compound & symmetry & case & theory & work function φ [eV] \\
\hline
ZrGa2 & Imma & (001) surface & r2SCAN meta-GGA & 4.39 \\